Simulation summary

r²SCAN+rVV10 run on Ir_6/m-WO3(001) (clean surface), minimum-energy configuration found, non-reacted with the surface (remark: this method missed its lab check) finished: energy per atom relative to the bulk metal = 2.39 eV, average energy per atom needed to remove all atoms of the cluster from the surface to vacuum as free atoms = 5.19 eV, ΔE of fission into supported clusters of size 4 and 2 = 2.74 eV, ΔE of fission into supported clusters of size 3 and 3 = 3.82 eV
DFT-HSE06 run on wurtzite GaN [P6_3mc], nitrogen-scandium pair (N_i–Sc_Ga), charge +1, spin 1, about Cs symmetry, nucleus: Sc with 6 N at 2.03 to 2.64 Å, part of the defect, 2.12 Å from the atom with the most spin (remark: not checked against measurements) finished: ⁴⁵Sc quadrupolar coupling constant C_Q = -41.3 MHz, η = 0.29
DFT-HSE06 run on ZrSiO4 [I4_1/amd], molybdenum replacing zirconium (Mo_Zr) (remark: less sure for a partly filled d or f shell; the carriers may be the host's own; a charge may not be stable; the host's gap may be too narrow) finished: (2-/-) charge transition level above the VBM = 6.04 eV, (2-/-) charge transition level below the CBM = 0.42 eV
DFT-PBEsol run on SiO2(101) (α-cristobalite, 4.9 single silanols/nm²), band of the O-H stretch of hydrogen-bonded OH bonded to Si (one mode per cell) at the reacting site after the step O-HfI3* + H2S → O-HfI2(SH)* + HI (earlier: HfI4 binds at O-H and loses I as HI), cell area 1.6 nm² (remark: such values missed their lab check in r2SCAN+rVV10; the product may have lower forms) finished: harmonic vibrational wavenumber ν̃ = 3193 cm^-1
harmonic transition-state theory on RPBE//rev-vdW-DF2 run on Ti(CH3)Cl2* → Ti(CH3)Cl* + Cl* on Si/Ti-terminated Ti5Si3(0001) (remark: the program warned about an electronic state) finished: lg(k_fwd/s⁻¹) at 200 °C = 7.8, lg(k_fwd/s⁻¹) at 300 °C = 8.6, lg(k_fwd/s⁻¹) at 400 °C = 9.2, log10 of the site-normalized backward rate constant in s⁻¹ at unit coverages, 300 °C = 5.4
optB88-vdW//rev-vdW-DF2 run on AlCl3 on the Al-terminated CuAl2(001) slab (θ phase, initial I adatom density 6.8 per nm²), surface cell area 1.46 nm² (remark: the same calculation in rev-vdW-DF2 missed its lab check on clean surfaces; the surface itself rearranges; it binds differently on the clean surface) finished: coverage-induced change in adsorption energy from the clean surface (positive if weaker) = 1.12 eV
DFT-r2SCAN run on Co at the Mo(110)/TaN(0001) coincidence interface with N-terminated WC-type TaN, solute at the most open of the Mo sites, 1.05 nm² of interface per solute, matching 15:14 surface unit cells, rotated 0.4°, TaN at 1.4% and -0.7% strain (remark: not checked against measurements; an idealized interface, with no sites tried inside the TaN) finished: E_seg relative to a substitutional site in bulk Mo (negative if bound) = -0.08 eV
DFT-r2SCAN run on amorphous indium-zinc oxide (1:3 In:Zn), O atom (bonded to 1 In and 3 Zn; 3.91 Å from the defect) at interstitial H (charge -1; as H on metal; nearest metals Zn at 1.5 Å, Zn at 1.8 Å, Zn at 2.1 Å, Zn at 2.7 Å and Zn at 3.1 Å) (remark: such values missed their lab check; a learned potential made the glass; usually not the lowest form at this charge) finished: nuclear quadrupole coupling constant C_Q of ¹⁷O = 3.39 MHz, quadrupole asymmetry parameter η = 0.71